Calculated properties

With r²SCAN+rVV10, we obtain for orthorhombic perovskite-structured SrHfO3 (001) covered by Re (0001) (remark: this method failed a lab check: a work of adhesion's change between two substrates) a W_sep of 1.67 J/m², a work of adhesion (capped at twice the metal surface energy) of 1.67 J/m² and a wetting angle θ of 119 degrees.
With r²SCAN+rVV10, we obtain for Cr2AlC (0001)/GaS (0001) (remark: this method failed a lab check: work of separation) a W_sep of 1.44 J/m².
Calculations on K (110)/Mo5Si3 (101) with r²SCAN+rVV10 yield a W_sep of 1.13 J/m², a minimum distance across the interface d_min of 3.14 Å and a contact potential difference Φ(K) − Φ(Mo5Si3) of -2.12 eV.
Calculations on Fm-3m BaF2(111) on P63/mmc WSe2(0001) with r²SCAN+rVV10 yield a W_sep of 0.269 J/m², a minimum distance across the interface d_min of 3.03 Å and an interface dipole Δ of 1.04e-05 eV.
Calculations on Pmc21 AlGaN2(010) [wurtzite (10-10)] on Cmc21 Si2N2O(110) with r²SCAN+rVV10 yield a W_sep of 1.63 J/m², a minimum distance across the interface d_min of 1.76 Å and an interface dipole Δ of -0.523 eV.
With r²SCAN+rVV10, we obtain for InGaAs2 (100) [zincblende (110)]/PbZrO3 (100), fit 3 a W_sep of 0.684 J/m², a minimum distance across the interface d_min of 1.93 Å and an interface dipole Δ of 0.835 eV.
With r²SCAN+rVV10, we obtain for P4/nmm LiOH(001) on F-43m BeS(100) a W_sep of 1.28 J/m², a minimum distance across the interface d_min of 1.71 Å and an interface dipole Δ of -4.58 eV.
With r²SCAN+rVV10, we obtain for Sb2Se3 (100)/BeSe (100) a W_sep of 0.355 J/m², a minimum distance across the interface d_min of 2.18 Å and an interface dipole Δ of -0.868 eV.
With r²SCAN+rVV10, we obtain for MoO3 (100)/TlBr (110) a W_sep of 0.220 J/m², a minimum distance across the interface d_min of 2.90 Å and an interface dipole Δ of 0.459 eV.
Calculations on F-43m CdSe(110) on Cmce LaOS(201) with r²SCAN+rVV10 yield a W_sep of 0.658 J/m², a minimum distance across the interface d_min of 2.16 Å and an interface dipole Δ of 0.884 eV.
With r²SCAN+rVV10, we obtain for Ta(110) on LaScO3(100) (orthorhombic perovskite structure) (remark: this method failed a lab check: a work of adhesion's change between two substrates) a W_sep of 2.13 J/m², a work of adhesion (capped at twice the metal surface energy) of 2.13 J/m² and a wetting angle θ of 105 degrees.
With r²SCAN+rVV10, we obtain for Zr5Te4 (110)/SrS (100) (remark: this method failed a lab check: work of separation) a W_sep of 0.517 J/m².
With r²SCAN+rVV10, we obtain for Fm-3m SrCl2(111) on R3m MoS2(0001) a W_sep of 0.198 J/m², a minimum distance across the interface d_min of 3.30 Å and an interface dipole Δ of -0.00970 eV.
Calculations on YGa2 (10-11)/YScO3 (001) with r²SCAN+rVV10 (remark: this method failed a lab check: work of separation) yield a W_sep of 1.43 J/m².
Calculations on Pt (111)/TaB2 (0001), fit 3 with r²SCAN+rVV10 yield a W_sep of 6.04 J/m², a minimum distance across the interface d_min of 2.51 Å and a contact potential difference Φ(Pt) − Φ(TaB2) of 0.895 eV.
Calculations on TaBO4 (100)/MnPS3 (001) with r²SCAN+rVV10 yield a W_sep of 0.333 J/m², a minimum distance across the interface d_min of 3.08 Å and an interface dipole Δ of -0.0963 eV.